Calculated properties

Calculations on HoRu2Si2 (#139) with HSE03 yield a calculated E$_{gap}$ of 0.00 eV.
With DFT (PBEsol), we obtain for NbTi$_{3}$O$_{8}$ (C2/m) (remark: doubtful: the average over energy may be far from the value at the Fermi level itself, and can even change the other way) a DOS near E$_{F}$ (about ±0.4 eV) of 0.469 states/eV per atom.